{"formula": "NiZnAl4", "sg": "I4/mcm", "case": "(110) surface, slab: large", "xc": "RPBE", "RPBE-calculated hydrogen adsorption energy ΔE_H* [eV]": -0.32, "RPBE-calculated nitrogen adsorption energy ΔE_N* [eV]": -0.79, "RPBE adsorption energy difference E_ads(H) − E_ads(N) [eV]": 0.47}